Calculated properties

formula & space group & system & method & mean electron effective mass [m_e] \\
\hline
SbTeCl & P3m1 & 2D sheet, 1-layer & HSE06+D3(BJ) & 0.15 \\